Simulation summary

ordered Ge1.5Si1.5N4 (R-3m) by DFT-r2SCAN => formation energy -0.51 eV/atom